Relaxed structures from a DFT study of interstitial O near the interface of amorphous SiO2 on amorphous InGaZnO4

They can include metastable forms and reference structures, such as a clean host or a free molecule. Learned potentials proposed many of the starting structures, and made any amorphous part.

A periodic cell (Ga40In40O301Si70Zn40), relaxed in HSE06:
491
Lattice="11 11 0 -11 11 0 0 0 26.3236" pbc="T T T"
Si -1.69 10.082 0.088
Si 9.319 10.086 0.085
O -3.381 9.971 0.174
O 7.63 9.972 0.175
O -1.246 11.556 0.384
O 9.763 11.559 0.39
O -4.287 12.904 0.412
O 6.72 12.902 0.412
O 1.559 7.506 0.526
O 1.552 18.504 0.516
Zn -2.154 2.156 0.582
Zn 0.432 5.821 0.589
Zn -2.156 13.156 0.574
O -6.354 14.773 0.558
O 4.645 14.762 0.558
Zn 0.439 16.814 0.576
O 2.168 2.51 0.714
Ga -4.73 11.163 0.708
Ga 6.278 11.161 0.707
O 2.164 13.509 0.714
O -8.857 10.465 0.803
O 2.165 10.466 0.812
In -5.617 5.803 0.906
In 5.396 5.809 0.924
O -1.475 6.061 0.986
O -1.465 17.06 0.982
O -4.366 7.461 1.105
O 6.657 7.459 1.114
O -1.01 9.056 1.169
O -0.996 20.057 1.162
In -2.398 7.614 1.852
Ga 0.936 8.725 1.931
In -2.371 18.611 1.868
Ga 0.923 19.729 1.913
Zn 2.991 3.886 1.97
Zn 2.984 14.878 1.977
O -1.951 3.232 2.168
O 1.045 4.741 2.186
In -9.101 12.017 2.187
In 1.903 12.014 2.193
O -1.96 14.243 2.153
O 1.044 15.745 2.182
O -4.969 10.788 2.467
O 6.032 10.782 2.465
O 4.308 5.421 2.676
Zn -6.401 9.399 2.727
Zn 4.588 9.397 2.738
O 4.304 16.417 2.664
O -8.294 8.479 2.84
Ga -0.324 14.623 2.846
Ga -0.316 3.617 2.857
O 2.708 8.479 2.866
O -0.026 7.483 3.082
O -10.261 10.269 3.108
O 0.748 10.268 3.106
O -0.037 18.496 3.088
O -5.024 13.85 3.186
O 5.987 13.852 3.175
O 0.434 2.014 3.301
O -7.505 10.949 3.344
O 0.413 13.012 3.275
O 3.502 10.943 3.365
O -7.886 13.545 3.431
Zn -3.159 13.513 3.434
O 3.102 13.531 3.433
Zn 7.85 13.512 3.457
O -2.858 8.56 3.627
O 8.165 8.572 3.636
Zn 3.651 18.002 3.741
Zn 3.647 7.002 3.763
Zn -3.6 10.314 3.841
Zn 7.405 10.318 3.837
Ga -5.465 15.517 3.8
Ga 5.54 15.52 3.785
O -3.99 5.613 3.898
Zn 0.799 5.906 3.901
O -3.996 16.613 3.906
Zn 0.796 16.913 3.891
In -5.981 12.212 4.005
In 5.029 12.214 3.988
Ga -8.778 9.867 4.158
Ga 2.214 9.885 4.193
O -2.474 11.866 4.218
O 8.548 11.856 4.225
O -5.874 8.222 4.259
O 5.132 8.22 4.272
O -0.653 4.529 4.491
O -0.662 15.543 4.477
In -0.372 0.629 4.641
In -0.383 11.64 4.624
In -1.075 8.15 4.749
Zn -4.177 7.401 4.822
Zn 6.836 7.407 4.812
In -1.056 19.174 4.776
O 2.406 17.162 4.936
O 2.404 6.148 4.953
Ga -8.46 13.217 5.161
Ga 2.549 13.197 5.182
O -4.855 10.9 5.252
O 6.161 10.906 5.252
In -2.598 4.957 5.364
O -9.275 11.571 5.386
O 1.716 11.555 5.39
In -2.6 15.965 5.371
O -6.253 15.6 5.463
O 4.76 15.62 5.451
O -3.724 14.197 5.591
O 7.291 14.182 5.582
O -8.383 9.028 5.708
O 2.593 9.026 5.739
O -0.52 9.852 5.65
O -0.43 20.845 5.706
O -2.447 6.968 5.807
O -2.44 17.982 5.805
O -6.764 12.893 5.888
O 4.279 12.928 5.861
Zn -5.95 9.324 5.966
Zn 5.073 9.327 5.964
O 0.157 7.014 6.096
O 0.183 18.021 6.106
O 1.852 3.573 6.247
O 1.848 14.591 6.207
O -0.903 1.87 6.298
Zn -0.143 3.666 6.327
Ga 3.136 4.988 6.303
In -3.096 12.278 6.335
In 7.919 12.262 6.344
O -0.923 12.889 6.273
Zn -0.137 14.67 6.298
Ga 3.138 15.989 6.279
Ga 1.86 7.526 6.523
Ga 1.89 18.536 6.51
Ga 5.635 14.538 6.719
Ga -5.36 14.551 6.741
O -4.797 7.958 6.963
O 6.218 7.967 6.984
In -9.019 10.497 7.244
O -1.566 4.805 7.279
In 1.975 10.484 7.314
O -1.553 15.806 7.274
O -2.894 10.534 7.436
O 8.187 10.501 7.402
O 2.99 17.392 7.446
O 2.969 6.388 7.466
Ga -0.992 6.638 7.52
Zn -1.034 9.859 7.506
O -6.766 10.168 7.55
O 4.259 10.178 7.541
Ga -0.954 17.618 7.526
Ga -6.519 11.991 7.621
Ga 4.481 12.01 7.599
O 6.12 12.849 7.59
O -4.896 12.862 7.591
Zn -0.946 20.837 7.583
O -4.43 4.911 7.687
O -4.418 15.93 7.688
Ga 7.572 8.83 7.851
Ga -3.501 8.858 7.887
O -7.023 14.901 7.9
O 3.976 14.911 7.889
O 2.712 12.334 7.992
O -1.801 8.148 8.238
O 1.522 8.595 8.175
O -8.276 12.273 8.155
O -1.747 19.124 8.244
O 1.584 19.631 8.186
Zn -0.651 1.664 8.331
Zn -0.662 12.678 8.308
Zn -5.323 6.63 8.377
Zn 5.709 6.634 8.412
O 0.225 10.982 8.381
O -2.538 13.247 8.428
O 8.469 13.232 8.431
Ga 2.38 3.026 8.462
O -10.693 10.993 8.452
Ga 2.384 14.036 8.47
Ga -3.043 4.033 8.593
Ga -3.042 15.045 8.601
O 0.547 3.265 8.731
O 0.553 14.257 8.742
O 0.346 6.183 8.807
O 0.378 17.152 8.804
In 2.309 6.997 9.422
Ga -4.228 12.516 9.38
Ga 6.778 12.508 9.385
In 2.296 17.977 9.405
O -6.647 7.644 9.506
O 4.377 7.661 9.522
O -4.186 9.126 9.591
O 6.913 9.103 9.573
In 4.875 9.632 9.582
O 4.984 11.745 9.647
Ga -0.221 4.685 9.66
In -6.277 9.634 9.676
O -6 11.73 9.658
Ga -0.211 15.67 9.678
Zn -6.186 15.092 9.824
Zn 4.829 15.124 9.802
O -2.055 4.869 9.927
Zn 0.662 9.503 9.909
O -4.391 14.323 9.93
O 6.611 14.311 9.935
O -2.044 15.879 9.932
Zn 0.927 20.641 9.991
O 2.355 10.544 10.155
O 3.124 14.035 10.245
O -7.892 14.017 10.252
O -4.708 6.123 10.438
O -4.683 17.128 10.446
O 3.503 5.566 10.58
O 3.492 16.571 10.582
O -8.142 10.121 10.743
O -3.384 11.75 10.81
O 7.634 11.706 10.796
In -2.73 9.75 10.894
In 8.357 9.697 10.914
O 10.312 10.337 10.863
O -0.775 10.357 10.859
In -7.83 12.12 11.011
O 1.385 8.004 11.113
O 3.333 9.947 11.089
In 3.255 12.191 11.109
O 1.397 18.988 11.111
Ga -3.073 5.8 11.222
Ga -3.049 16.821 11.234
O 0.537 4.946 11.326
Ga -6.212 6.738 11.325
O 0.537 15.951 11.344
Ga 4.808 6.699 11.352
O -1.233 2.47 11.457
Zn 2.376 4.28 11.536
O -1.207 13.468 11.464
Zn 2.378 15.29 11.54
O -2.013 7.211 11.69
O -1.993 18.243 11.697
In -3.241 13.639 11.81
In 7.736 13.61 11.818
Ga -0.398 0.872 11.871
Ga -0.356 11.869 11.873
O 1.3 1.555 12.001
O -6.246 8.474 12.087
O 1.33 12.585 12.059
O 4.79 8.322 12.241
In 0.119 6.878 12.335
O 5.719 13.42 12.354
O -5.247 13.477 12.376
In 0.15 17.883 12.369
Zn -0.418 3.804 12.625
O -3.401 4.586 12.573
Zn -0.429 14.812 12.639
O -3.368 15.605 12.584
In -8.291 8.901 12.74
O -3.42 9.479 12.816
O 7.588 9.465 12.818
In 2.739 8.773 12.912
O 4.578 5.603 13.096
O -7.359 12.108 13.075
O 4.594 16.696 13.086
O 3.635 12.13 13.171
O 2.196 6.762 13.411
O -1.022 11.018 13.441
O 9.949 11.008 13.434
O 2.217 17.843 13.403
O 2.456 4.101 13.469
Zn -2.482 7.885 13.517
Ga -5.235 9.185 13.55
O 2.492 15.16 13.474
Zn -2.459 18.888 13.547
Ga 5.79 9.148 13.597
Si -5.853 12.519 13.561
Si 5.165 12.507 13.6
O -0.736 5.462 13.659
O -0.591 8.349 13.705
O -5.042 11.113 13.696
O 5.953 11.088 13.729
O -0.746 16.474 13.676
O -0.569 19.357 13.725
O -9.609 10.114 13.779
O 1.398 10.053 13.812
Zn -3.055 11.177 13.791
Zn 7.933 11.161 13.802
Si 3.139 5.532 13.92
In -4.99 15.192 13.923
In 5.993 15.222 13.908
Si 3.151 16.612 13.914
In 1.926 2.007 14.009
O -2.741 13.073 14.028
O 8.25 13.061 14.014
In 1.927 13.077 14.053
O -0.12 2.647 14.154
Si -0.145 9.829 14.174
O -0.115 13.683 14.184
Si -0.14 20.849 14.172
O -4.3 7.777 14.432
O 6.758 7.788 14.499
O -6.899 9.203 14.539
O 4.119 9.177 14.611
O -5.853 13.518 14.8
O 5.225 13.534 14.814
Si -1.512 2.517 14.981
Si -1.507 13.522 15.002
Si -1.215 5.423 15.199
Si -1.2 16.416 15.225
O -2.311 6.616 15.428
O -1.889 3.996 15.537
O -4.625 5.319 15.531
O 3.433 5.59 15.506
O -4.603 16.305 15.533
O 3.45 16.621 15.502
O -2.281 17.608 15.496
Si -3.952 6.731 15.641
O -1.885 14.995 15.57
O -0.64 9.974 15.729
Si -3.923 17.711 15.685
O -0.618 20.999 15.729
O -8.863 12.963 15.979
O 2.145 12.986 16.018
O 0.062 5.652 16.144
Si -6.918 9.669 16.104
O 0.102 16.628 16.138
O -1.257 1.522 16.223
Si 4.09 9.679 16.162
O -1.243 12.509 16.228
O -5.605 10.586 16.305
O 5.394 10.611 16.332
O -8.233 10.476 16.547
O -3.088 10.762 16.49
O 7.914 10.759 16.491
O 2.77 10.489 16.584
Si -1.479 10.976 16.672
Si 9.523 10.987 16.671
Si 3.608 5.093 17.041
Si 3.634 16.104 17.03
O 6.705 7.35 17.117
O -4.294 7.393 17.07
O -6.731 8.431 17.108
O -6.594 14.716 17.096
O 4.424 14.719 17.084
O 4.287 8.456 17.177
Si -8.509 11.967 17.16
Si 2.497 11.982 17.193
Si -4.473 11.176 17.267
Si 6.54 11.177 17.288
O -4.674 12.771 17.43
O 6.344 12.771 17.461
Si 0.593 5.5 17.646
Si 0.62 16.49 17.646
O 2.11 4.947 17.657
O 2.142 15.953 17.661
Si -5.689 7.481 17.888
Si 5.309 7.463 17.927
O 4.476 6.09 17.983
O -7.198 12.392 18.03
Si -6.029 13.503 17.968
Si 4.986 13.516 17.974
O 4.51 17.091 17.974
O 3.812 12.409 18.055
O -1.051 10.739 18.2
O 9.942 10.747 18.2
O -9.714 11.907 18.233
O 0.567 6.991 18.285
O 1.292 11.916 18.265
O 0.573 17.983 18.28
O -0.395 4.539 18.5
O -0.37 15.526 18.494
O -4.513 10.518 18.742
O 6.505 10.493 18.752
Si -0.063 0.698 19.059
Si -0.068 11.695 19.069
O -0.901 2.061 19.285
O -5.232 8.062 19.338
O -0.91 13.057 19.291
O 5.776 8.038 19.377
O -5.649 14.068 19.443
O 5.366 14.093 19.444
O 2.6 8.103 19.604
O 2.601 19.098 19.602
Si 1.157 7.378 19.722
Si 1.157 18.375 19.719
Si -0.651 3.57 19.764
Si -0.643 14.565 19.762
Si -5.118 9.589 19.906
Si 5.891 9.575 19.92
O -6.647 9.944 20.323
O 4.361 9.938 20.326
O 3.118 3.989 20.463
O 0.174 8.393 20.504
O -10.72 11.029 20.477
O 0.264 11.026 20.491
O 3.125 15 20.461
O 0.173 19.395 20.494
O 1.352 6.024 20.566
O 1.345 17.022 20.568
O 0.651 3.52 20.706
O -1.892 4.094 20.684
O 0.659 14.51 20.703
Si -6.301 14.83 20.688
Si 4.705 14.841 20.691
O -1.882 15.102 20.677
O 5.257 5.342 20.878
Si -7.665 8.817 20.858
Si 3.336 8.817 20.861
O 5.264 16.35 20.885
Si 1.774 4.575 21.106
Si 1.776 15.573 21.103
Si 0.618 9.714 21.342
O -4.266 9.774 21.254
O 6.741 9.77 21.267
Si 0.617 20.716 21.332
O 4.043 7.647 21.745
O -6.954 7.653 21.744
O -8.812 9.578 21.703
O 2.192 9.584 21.703
O -6.038 13.993 22.041
O 4.964 13.996 22.04
Si -5.99 6.403 22.08
Si 5.01 6.398 22.074
Si -2.182 3.961 22.268
Si -2.178 14.968 22.261
O -4.53 6.962 22.432
O 6.471 6.955 22.423
O -3.459 14.036 22.523
O 7.542 14.023 22.532
O 1.916 4.74 22.699
O -0.151 9.784 22.739
O 1.915 15.733 22.696
O -0.159 20.794 22.724
O -2.101 8.03 22.831
Si -4.225 10.364 22.776
Si 6.773 10.363 22.786
O -2.107 19.04 22.832
O -4.9 11.829 22.882
O 6.087 11.822 22.886
O -0.849 3.431 23.004
O -2.471 5.407 22.988
Si -4.88 13.425 23.002
Si 6.116 13.42 23.003
O -0.848 14.43 22.998
O -2.46 16.415 22.981
O -2.642 10.598 23.079
O 8.354 10.608 23.092
Si -3.146 6.875 23.211
Si -3.146 17.877 23.207
O 4.369 5.569 23.337
O 4.365 16.572 23.339
Si -1.559 9.457 23.406
Si 9.44 9.465 23.404
O -4.882 9.364 23.834
O 6.122 9.356 23.841
Si 2.918 5.073 23.902
Si 2.914 16.073 23.9
O -5.207 13.886 24.522
O 5.788 13.881 24.523
Si -0.439 3.463 24.573
Si -0.439 14.46 24.567
O 2.368 6.356 24.74
O 2.356 17.358 24.728
O 0.729 2.38 24.824
O 2.965 3.707 24.785
O -3.414 6.913 24.818
O 0.729 13.378 24.821
O 2.962 14.711 24.788
O -3.414 17.91 24.814
O -1.322 9.396 24.991
O -1.31 20.404 24.988
O -8.175 9.099 25.066
O 2.832 9.097 25.072
O -8.026 11.937 25.094
O 2.976 11.937 25.094
O -0.117 4.952 25.169
O -0.117 15.949 25.163
O -1.87 3.194 25.324
O -1.872 14.194 25.316
Si 2.241 2.38 25.42
Si 2.24 13.38 25.421
In -2.305 5.275 25.642
In 6.194 8.449 25.629
In -4.816 8.453 25.619
In -2.304 16.275 25.642
Si 2.755 7.594 25.714
Si 2.746 18.593 25.703
Si -7.842 10.496 25.87
Si 3.168 10.497 25.87
Si -5.051 14.223 26.093
Si 5.95 14.217 26.093
O -6.702 7.292 26.177
O 4.307 7.297 26.194
O -4.13 4.559 26.316
O -6.237 10.325 26.317
O 4.775 10.327 26.309
O -4.127 15.561 26.321

A periodic cell (Ga40In40O301Si70Zn40, charge -1, net moment 1 μB), relaxed in HSE06:
491
Lattice="11 11 0 -11 11 0 0 0 26.3236" pbc="T T T"
O -4.131 4.561 -0.001
O -4.131 15.566 0.002
Si -1.699 10.078 0.087
Si 9.318 10.081 0.082
O -3.39 9.972 0.176
O 7.629 9.97 0.158
O -1.256 11.557 0.353
O 9.759 11.557 0.375
O -4.292 12.907 0.41
O 6.718 12.902 0.403
O 1.554 7.511 0.519
O 4.64 14.768 0.55
O 1.546 18.512 0.522
Zn 0.434 5.825 0.587
Zn -2.156 13.156 0.582
Zn 8.843 13.153 0.587
O -6.36 14.776 0.556
Zn 0.438 16.816 0.583
O 2.167 2.514 0.712
Ga -4.736 11.167 0.71
Ga 6.278 11.161 0.696
O 2.166 13.513 0.711
O -8.852 10.478 0.804
O 2.173 10.476 0.806
In -5.623 5.802 0.917
In 5.389 5.811 0.932
O -1.471 6.061 0.986
O -1.466 17.069 0.983
O -4.364 7.454 1.101
O 6.655 7.458 1.112
O -1.017 9.062 1.172
O -1.006 20.059 1.168
In -2.395 7.611 1.854
Ga 0.943 8.72 1.941
In -2.377 18.609 1.881
Ga 0.914 19.725 1.928
Zn 2.983 3.89 1.979
Zn 2.975 14.873 1.994
O -1.982 14.262 2.145
O -1.955 3.242 2.158
O 1.046 4.744 2.178
In -9.098 12.022 2.191
In 1.905 12.017 2.199
O 1.036 15.746 2.182
O 6.037 10.774 2.448
O -4.977 10.79 2.466
O 4.302 5.419 2.679
Zn -6.409 9.404 2.733
Zn 4.591 9.389 2.736
O 4.288 16.418 2.667
Ga -0.32 3.622 2.846
O -8.302 8.484 2.843
Ga -0.338 14.624 2.84
O 2.709 8.475 2.858
O -0.032 7.479 3.077
O -10.266 10.27 3.109
O 0.752 10.262 3.1
O 5.971 13.869 3.144
O -0.045 18.494 3.095
O 0.367 12.993 3.223
O -5.032 13.848 3.182
O 0.425 2.015 3.285
O 3.515 10.935 3.354
O -7.508 10.951 3.352
O -7.894 13.544 3.434
Zn -3.164 13.518 3.438
O 3.075 13.514 3.431
Zn 7.843 13.554 3.471
O -2.863 8.569 3.611
O 8.158 8.565 3.645
Zn 3.641 18.005 3.748
Zn 3.641 7.005 3.77
Zn -3.596 10.321 3.835
Zn 7.414 10.321 3.821
Ga -5.469 15.515 3.804
Ga 5.538 15.529 3.787
O -3.995 5.629 3.867
Zn 0.795 5.908 3.907
O -4.002 16.613 3.915
Zn 0.793 16.907 3.897
In -5.979 12.211 4.013
In 5.036 12.219 3.963
Ga -8.785 9.873 4.165
Ga 2.217 9.899 4.199
O -2.475 11.872 4.213
O 8.548 11.868 4.199
O -5.886 8.227 4.26
O 5.135 8.213 4.262
O -0.652 4.538 4.477
O -0.673 15.549 4.465
In -0.38 0.634 4.63
In -0.375 11.646 4.623
In -1.079 8.158 4.744
Zn -4.186 7.409 4.801
Zn 6.829 7.402 4.846
In -1.065 19.17 4.785
O 2.393 17.184 4.945
O 2.404 6.134 4.95
O 6.175 10.91 5.228
Ga -8.463 13.214 5.168
Ga 2.572 13.183 5.218
O -4.852 10.892 5.25
In -2.594 4.99 5.355
O 1.721 11.542 5.366
O -9.287 11.57 5.386
In -2.604 15.954 5.377
O 7.322 14.212 5.51
O -6.258 15.582 5.465
O 4.762 15.665 5.456
O -0.556 9.862 5.643
O -3.727 14.186 5.584
O -8.41 9.03 5.716
O 2.595 9.014 5.724
O -0.48 20.859 5.706
O -2.468 6.994 5.785
O 4.33 12.971 5.819
O -2.437 17.966 5.815
Zn 5.064 9.334 5.94
O -6.771 12.876 5.892
Zn -5.945 9.32 5.974
O 0.154 7.002 6.082
O 1.839 14.62 6.137
O 0.163 18.034 6.128
O 1.847 3.572 6.244
O -0.905 1.88 6.284
Zn -0.144 3.676 6.31
Ga 3.137 4.983 6.311
In -3.084 12.269 6.332
In 7.92 12.279 6.311
O -0.918 12.911 6.253
Zn -0.123 14.689 6.29
Ga 3.124 15.989 6.284
Ga 1.861 7.523 6.513
Ga 1.873 18.535 6.523
Ga -5.358 14.541 6.744
Ga 5.641 14.563 6.698
O -4.807 7.953 6.97
O 6.216 7.963 6.963
O -1.549 4.822 7.266
In -9.026 10.493 7.252
O -1.553 15.805 7.279
O -2.885 10.529 7.443
In 2.026 10.479 7.353
O 8.155 10.549 7.443
O 2.995 6.398 7.457
Ga -0.956 6.64 7.538
Zn -1.009 9.843 7.519
O 4.266 10.202 7.479
O 6.173 12.911 7.513
O 2.956 17.379 7.459
Ga -0.997 17.636 7.534
O -6.772 10.154 7.551
Ga -6.516 11.976 7.63
Ga 4.532 12.031 7.586
O -4.892 12.846 7.585
Zn -0.984 20.852 7.585
O -4.401 4.928 7.653
O -4.422 15.918 7.689
O 2.728 12.405 7.811
Ga -3.495 8.849 7.87
Ga 7.508 8.881 7.875
O -7.026 14.886 7.899
O 3.974 14.915 7.914
O 1.49 8.571 8.137
O -1.798 8.136 8.233
O -8.274 12.263 8.162
O -1.802 19.148 8.246
O 1.584 19.631 8.207
Zn -0.642 1.674 8.316
Zn -0.643 12.69 8.281
Zn -5.3 6.618 8.4
Zn 5.699 6.673 8.422
O -10.704 10.993 8.438
O 0.231 11.001 8.355
O -2.527 13.236 8.412
O 8.495 13.261 8.43
Ga 2.388 3.015 8.481
Ga 2.41 14.009 8.533
Ga -3.03 4.056 8.582
Ga -3.043 15.031 8.597
O 0.56 3.261 8.747
O 0.576 14.267 8.744
O 0.372 6.173 8.813
O 0.339 17.18 8.825
Ga 6.818 12.523 9.34
In 2.315 7.02 9.414
Ga -4.202 12.475 9.365
In 2.287 17.956 9.416
O -6.66 7.617 9.518
O 5.061 11.806 9.502
O 4.364 7.697 9.568
O -4.177 9.103 9.581
O 6.82 9.144 9.575
In 4.713 9.719 9.637
Ga -0.204 4.681 9.676
In -6.269 9.607 9.677
O -5.984 11.703 9.654
Ga -0.209 15.672 9.677
O 2.517 10.558 9.803
Zn 4.814 15.037 9.838
Zn -6.167 15.078 9.809
O -2.04 4.894 9.916
O -4.383 14.283 9.923
O 6.629 14.332 9.918
O -2.044 15.847 9.935
Zn 0.801 9.614 9.951
Zn 0.91 20.621 9.988
O 3.118 13.933 10.299
O -7.872 13.996 10.263
O -4.682 6.157 10.438
O -4.682 17.083 10.402
O 3.506 5.545 10.54
O 3.502 16.518 10.585
O -8.137 10.103 10.746
O 10.289 10.338 10.837
O -3.35 11.706 10.791
O 7.661 11.763 10.794
In -2.685 9.685 10.871
In 8.307 9.751 10.852
O -0.735 10.336 10.869
In -7.816 12.099 11.017
O 1.465 8.058 11.132
O 1.391 18.973 11.118
Ga -3.043 5.843 11.209
In 3.127 12.051 11.174
Ga -3.056 16.793 11.228
O 0.562 4.97 11.33
Ga -6.211 6.712 11.323
Ga 4.816 6.652 11.326
O 0.543 15.929 11.35
O -1.208 2.505 11.453
Zn 2.402 4.274 11.536
O 3.784 10.109 11.529
O -1.224 13.453 11.483
Zn 2.386 15.242 11.558
O -1.977 7.263 11.658
O -1.992 18.196 11.706
Ga -0.41 0.88 11.841
In -3.259 13.609 11.794
In 7.752 13.666 11.793
Ga -0.399 11.849 11.901
O 1.303 1.522 11.986
O -6.247 8.456 12.088
O 1.285 12.53 12.11
In 0.182 6.908 12.345
O 4.854 8.085 12.418
O -5.25 13.429 12.367
O 5.754 13.489 12.39
In 0.143 17.864 12.375
Zn -0.379 3.824 12.638
O -3.369 4.639 12.568
Zn -0.459 14.811 12.642
O -3.38 15.574 12.574
In -8.292 8.898 12.737
O -3.42 9.467 12.789
O 7.571 9.489 12.762
In 2.819 8.778 12.916
O 4.541 5.455 13.069
O -7.357 12.083 13.088
O 4.594 16.699 13.094
O 3.622 12.3 13.246
O 2.213 6.742 13.406
O 9.948 11.015 13.41
O 2.216 17.856 13.417
O 2.383 4.073 13.473
Zn -2.465 7.891 13.505
Ga -5.229 9.169 13.539
O -1.024 10.987 13.472
O 2.469 15.184 13.496
Zn -2.463 18.929 13.501
Ga 5.805 9.162 13.595
Si -5.847 12.494 13.567
Si 5.179 12.562 13.626
O -0.727 5.487 13.653
O -0.583 8.331 13.73
O -5.037 11.088 13.71
O 5.941 11.118 13.713
Zn 7.917 11.195 13.719
O -0.757 16.465 13.691
O -0.573 19.364 13.708
O 1.416 10.011 13.836
O -9.608 10.118 13.781
Zn -3.052 11.155 13.772
Si 3.122 5.483 13.912
In -4.981 15.175 13.935
In 6.031 15.243 13.91
Si 3.151 16.624 13.924
In 1.913 1.969 14
O -2.746 13.05 14.037
O 8.266 13.077 13.991
In 1.91 13.119 14.107
O -0.111 2.644 14.154
Si -0.122 9.808 14.198
O -0.13 13.685 14.193
Si -0.147 20.857 14.153
O -4.271 7.788 14.44
O -6.891 9.192 14.545
O 6.86 7.895 14.573
O 4.151 9.206 14.635
O -5.829 13.496 14.806
O 5.326 13.555 14.863
Si -1.507 2.521 14.97
Si -1.519 13.508 15.012
Si -1.201 5.431 15.193
Si -1.197 16.398 15.244
O -1.878 4.003 15.524
O -4.619 5.343 15.542
O 3.423 5.562 15.499
O -2.291 6.621 15.45
O -4.609 16.374 15.488
O 3.456 16.633 15.513
O -1.901 14.981 15.58
O -2.246 17.593 15.572
Si -3.929 6.746 15.652
Si -3.881 17.748 15.707
O -0.624 21.008 15.711
O -0.62 9.959 15.755
O -8.847 12.955 15.971
O 0.08 5.644 16.14
Si -6.907 9.665 16.106
O 2.107 13.01 16.081
O 0.13 16.575 16.134
O -1.26 1.529 16.218
Si 4.11 9.709 16.177
O -1.242 12.497 16.238
O -5.598 10.587 16.314
O 5.398 10.657 16.351
O -3.078 10.743 16.512
O 7.92 10.761 16.524
O -8.222 10.471 16.555
O 2.782 10.508 16.602
Si -1.468 10.963 16.685
Si 9.526 10.993 16.663
Si 3.615 5.09 17.035
Si 3.651 16.111 17.037
O -4.274 7.412 17.08
O -6.72 8.432 17.118
O -6.562 14.725 17.098
O 4.435 14.724 17.091
O 6.721 7.339 17.155
O 4.315 8.488 17.196
Si -8.492 11.967 17.157
Si 2.5 11.992 17.228
Si -4.463 11.171 17.274
Si 6.553 11.192 17.31
O -4.654 12.769 17.435
O 6.368 12.785 17.503
Si 0.607 5.494 17.642
Si 0.635 16.476 17.647
O 2.12 4.929 17.662
O 2.164 15.963 17.683
Si -5.673 7.485 17.894
Si 5.315 7.47 17.937
O 4.464 6.105 17.974
O -7.181 12.397 18.025
Si -6.009 13.505 17.966
Si 4.999 13.526 17.986
O 4.534 17.093 17.981
O 3.823 12.424 18.077
O -1.04 10.733 18.215
O 9.972 10.747 18.185
O -9.691 11.92 18.24
O 0.586 6.987 18.278
O 1.314 11.894 18.322
O 0.567 17.974 18.271
O -0.39 4.544 18.5
O -0.354 15.514 18.501
O -4.517 10.522 18.754
O 6.505 10.492 18.767
Si -0.048 0.703 19.049
Si -0.065 11.684 19.094
O -0.892 2.062 19.275
O -5.226 8.063 19.349
O -0.904 13.05 19.305
O 5.769 8.034 19.398
O -5.637 14.065 19.447
O 5.369 14.112 19.456
O 2.608 8.11 19.605
O 2.593 19.092 19.598
Si 1.171 7.376 19.717
Si 1.146 18.374 19.709
Si -0.649 3.57 19.759
Si -0.635 14.559 19.769
Si -5.122 9.591 19.913
Si 5.893 9.573 19.933
O -6.655 9.939 20.323
O 4.366 9.943 20.348
O 3.119 3.968 20.464
O 0.182 8.381 20.505
O -10.715 11.036 20.472
O 0.238 11.016 20.523
O 3.125 15.019 20.475
O 0.163 19.401 20.478
O 1.372 6.02 20.557
O 1.325 17.025 20.567
O 0.648 3.522 20.707
O -1.895 4.086 20.677
O 0.665 14.507 20.715
Si -6.299 14.823 20.688
Si 4.704 14.85 20.702
O -1.876 15.101 20.678
O 5.247 5.339 20.877
Si -7.674 8.813 20.855
Si 3.34 8.819 20.868
O 5.271 16.355 20.899
Si 1.78 4.57 21.102
Si 1.771 15.584 21.111
O -4.274 9.778 21.262
O 6.749 9.77 21.276
Si 0.609 20.717 21.323
Si 0.616 9.699 21.355
O -6.965 7.651 21.745
O -8.821 9.572 21.699
O 2.192 9.582 21.709
O 4.038 7.644 21.753
O -6.034 13.988 22.042
O 4.958 13.995 22.046
Si -5.995 6.409 22.089
Si 5.008 6.395 22.075
Si -2.188 3.954 22.26
Si -2.174 14.97 22.262
O 6.472 6.949 22.418
O -4.541 6.976 22.444
O -3.457 14.04 22.523
O 7.539 14.009 22.521
O 1.92 4.741 22.695
O 1.905 15.755 22.702
O -0.169 20.797 22.713
O -2.106 8.02 22.825
O -0.143 9.752 22.757
Si -4.22 10.365 22.783
Si 6.77 10.36 22.795
O -2.111 19.041 22.83
O -4.89 11.831 22.893
O 6.08 11.819 22.896
O -0.854 3.431 23.001
O -2.487 5.401 22.971
Si -4.875 13.428 23.007
Si 6.112 13.417 23.006
O -0.848 14.431 23.002
O -2.457 16.419 22.975
O -2.633 10.591 23.073
O 8.348 10.609 23.113
Si -3.152 6.868 23.211
Si -3.148 17.877 23.206
O 4.371 5.566 23.339
O 4.359 16.579 23.347
Si -1.561 9.441 23.41
Si 9.438 9.464 23.407
O 6.115 9.345 23.837
O -4.876 9.368 23.842
Si 2.918 5.076 23.901
Si 2.907 16.081 23.907
O -5.206 13.896 24.523
O 5.791 13.89 24.521
Si -0.444 3.464 24.571
Si -0.443 14.463 24.572
O 2.366 6.362 24.732
O 2.351 17.364 24.739
O 0.727 2.384 24.82
O 2.962 3.711 24.784
O -3.412 6.905 24.818
O 0.726 13.38 24.822
O 2.956 14.713 24.782
O -3.416 17.907 24.812
O -1.341 9.374 24.995
O -1.298 20.394 24.988
O -8.18 9.104 25.069
O 2.831 9.101 25.067
O -8.028 11.942 25.087
O 2.976 11.943 25.084
O -0.122 4.955 25.163
O -0.12 15.952 25.167
O -1.872 3.192 25.324
O -1.876 14.197 25.319
Si 2.238 2.384 25.42
Si 2.238 13.382 25.421
In 6.189 8.448 25.631
In -4.816 8.452 25.626
In -2.308 5.27 25.652
Si 2.752 7.599 25.71
In -2.308 16.276 25.651
Si 2.742 18.601 25.713
Si -7.843 10.503 25.869
Si 3.17 10.504 25.864
Si -5.054 14.228 26.096
Si 5.948 14.221 26.094
O -6.706 7.298 26.186
O 4.303 7.297 26.192
O -6.238 10.331 26.308
O 4.779 10.331 26.289
